First-principles data

According to harmonic transition-state theory on optB88-vdW//rev-vdW-DF2, the conversion of MoNBr* and H* to MoN* and HBr* on the mixed Mo–N termination of β-Mo2N(001) (remark: the same calculation in rev-vdW-DF2 missed its lab check on barriers; the path's real top is probably higher; only an estimate, as no saddle converged) has a log10 k_fwd (s⁻¹ per site, unit coverages) at 200 °C of -14.1, a log10 k_fwd (s⁻¹ per site, unit coverages) at 300 °C of -9.2 and a log10 k_fwd (s⁻¹ per site, unit coverages) at 400 °C of -5.7. At the DFT (r2SCAN) level, GB diffusion of Cu in the Σ5 (310)[001] symmetric tilt GB of fcc Rh (remark: this method missed its lab check) shows a relative energy of substitutional Cu, referenced to the most stable Cu state there of 0.00 eV, an energy difference between the substitutional Cu–vacancy pair on Rh sites and the most stable state of Cu there of 1.30 eV and a relative energy of the Cu interstitial or interstitialcy, referenced to the most stable Cu state there of 0.44 eV. At the PBEsol on r2SCAN geometries level, Cd substituting for N in NV [P-6m2, no. 187] (element-rich limits at μi = μi(pure element) or where a vacancy formation energy reaches zero, other compounds neglected) (remark: not checked against measurements; a structure wasn't relaxed in its final electronic state) shows a dissolution energy of Cd from bulk Cd (V-rich) of 10.50 eV and a dissolution energy of Cd from bulk Cd (N-rich) of 13.26 eV. At the DFT (PBEsol) level, atomic phosphorus adsorbed on the (0001) surface of Ru [P6_3/mmc, no. 194] (bulk-terminated (01-19) vicinal with A and B steps in alternation, average terrace 10.5 Å, step-bound P at the A step (square-microfacet close-packed step), P spacing 8.1 Å along the step, 2 foot + 2 edge + 1 terrace Ru neighbours) (remark: converged only to about 0.04 eV) shows a WF shift vs. the pristine surface of 0.06 eV. At the r2SCAN+rVV10 level, a substrate-free TiO2 film (tetragonal rutile, P42/mnm) with (110) orientation and 6 layers of cations (2 × 1 lateral supercell, no passivation, La_Ti ×1 and F_O ×1 per 38 Å² cell, dopants in the outermost cation plane) (remark: not checked against measurements) shows a solution energy (taking up hexagonal La2O3 and HF and giving off rutile TiO2 and H2O) of -0.610 eV per La and a change in E_vac(dopant side) − E_vac(far side) due to doping of -2.63 eV. At the r2SCAN ΔSCF on r2SCAN+rVV10 geometries level, a surface O atom (bonded to H and Si, and to In of the adsorbate; 0.1 Å above the adsorbate-free surface's top heavy atom) beside the adsorbed product of the step O-InMe2* → O-In(CH2)* + CH4 (earlier: InMe3 binds at O-H and loses Me as CH4) on α-cristobalite SiO2 (101) with silanol number αOH = 4.9 nm⁻² (single silanols) (adsorption density 0.61 nm⁻²) (remark: its lab check passed, but had no case like this; the product may have lower forms) shows a BE(O 1s) relative to E_vac of the surface prior to adsorption (single-line experimental calibration) of 539.15 eV, an O 1s BE shift from the substrate signal of 1.18 eV, an O 1s initial-state shift vs. the substrate line of 0.89 eV and a screening component of the substrate-referenced oxygen 1s binding-energy shift of 0.29 eV. According to r2SCAN with HSE06 band edges, Ge substituting for Mg in MgSe8Zn7 [F-43m, no. 216] (chemically ordered alloy) (remark: such peaks were too low in GaN) has a free-to-bound emission peak (radiative electron capture, initial q = +2) of 0.82 eV. At the HSE06-D3(BJ) on r2SCAN+rVV10 geometries level, a parallel bilayer of CdCl2 on HfSe2 midway between AbC AbC and AbC BcA stacking (sites lettered from the bottom, anions in capitals, strained to a common lattice) (remark: not checked against measurements; sensitive to the layer spacing, which this method didn't relax) shows a total energy relative to the AbC AbC-stacked bilayer of 23.07 meV per unit cell. At the PBEsol on HSE06 geometries level, P on Si's site in ZrSiO4 [I41/amd] (charge 0, spin 1/2, about Cs symmetry, nucleus: O with 1 Si at 1.63 Å and 2 Zr at 2.09 to 2.33 Å, 2.33 Å from the atom with the most spin) (remark: this charge is never the stable one; not a gapped ground state in this method) shows an isotropic ¹⁷O hyperfine constant A_iso of 1.11 MHz, an anisotropic part b of the ¹⁷O hyperfine interaction (A∥ = a_iso + 2b) of -0.42 MHz, an eQV_zz/h at the ¹⁷O nucleus of -2.59 MHz and a Voronoi spin population of the atom of 0.006 electrons. According to G0W0@ωB97X-D3(BJ)//ωB97X-D3(BJ), gaseous TiCl2(NMe2) (name: dichloro(dimethylamido)titanium) (remark: not checked against measurements) has a binding energy of occupied level 7, counted from the highest, with levels of like energy grouped of 12.5 eV, a binding energy of occupied level 8, counted from the highest, with levels of like energy grouped of 12.8 eV, a binding energy of occupied level 9, counted from the highest, with levels of like energy grouped of 12.9 eV, a binding energy of occupied level 10, counted from the highest, with levels of like energy grouped of 13.9 eV, a binding energy of occupied level 11, counted from the highest, with levels of like energy grouped of 14.6 eV and a binding energy of occupied level 12, counted from the highest, with levels of like energy grouped of 15.8 eV. According to binary-encounter-Bethe (BEB) theory on G0W0 levels//ωB97X-D3(BJ), gaseous Al(OH)(Me-amd)2 (name: bis(N,N'-dimethylacetamidinato)(hydroxo)aluminium) (remark: not checked against measurements) has an electron-impact total ionization cross section (TICS) at 8 eV of 0.0748 Å², an electron-impact total ionization cross section (TICS) at 10 eV of 0.847 Å², an electron-impact total ionization cross section (TICS) at 12 eV of 2.32 Å², an electron-impact total ionization cross section (TICS) at 15 eV of 5.76 Å², an electron-impact total ionization cross section (TICS) at 20 eV of 13.7 Å² and an electron-impact total ionization cross section (TICS) at 30 eV of 25.3 Å². According to DFT (r2SCAN), an In atom (bonded to 5 O; 3.39 Å from the defect) at an O vacancy (charge +2; the missing O was bonded to 3 In and 1 Zn; nearest metals Zn at 1.3 Å, In at 2.3 Å, In at 2.4 Å, In at 2.9 Å and Zn at 3.2 Å) in amorphous ternary oxide containing indium and zinc in a mole ratio of 5 to 1 (remark: such values missed their lab check, which had only other elements; a learned potential made the glass; includes a lasting rearrangement of the glass) has a ¹¹⁵In NMR quadrupolar coupling parameter C_Q of 155 MHz and a quadrupolar asymmetry of 0.60. At the DD-r2SCAN + one-dimensional multiphonon theory with HSE06 coupling level, substitutional C neighboring interstitial F in Si (M_tot = 1 μ_B at q = 0, M_tot = 0 μ_B at q = -1, metastable state at q = -1) (remark: one charge is never the lowest (negative U); one charge would lose its carrier to a band; such values missed their lab check badly, and real capture can be far faster) shows an electron capture cross section by direct multiphonon emission at 300 K for the defect in charge state 0 of 6.2e-16 cm². According to HSE06 on r2SCAN geometries, Hf_Ga-doped α-Ga2O3 (R-3c) at 6.25% Ga-site occupancy (2.6×10^21 cm^-3) (periodic neutral impurities, r2SCAN lattice of the undoped host, spin-orbit coupling neglected) (remark: not checked against measurements) has a Fermi level position with respect to the conduction band edge (EF − Ec) of 1.804 eV. At the r2SCAN on r2SCAN+rVV10 geometries level, reacted MoF6 (split into F4MoO (with O from the slab, on O and Ti) and 2 × F (on Ti)) on bare TiO2 rutile (110) surface (adsorption density 0.87 nm⁻²) (remark: other products may be lower) shows an E_vac(with adsorbate) − E_vac(without adsorbate) of 0.69 eV. At the ωB97M-V//ωB97X-D3(BJ) level, gaseous Cu(nacnac)(SMe2) (name: (dimethyl sulfide)(N,N'-dimethyl-2,4-pentanediiminato)copper) (remark: not checked against measurements; the ion is at best metastable; a dipole-bound anion wouldn't show in this basis) shows an AEA to a weakly bound anionic complex of fragments of -0.76 eV.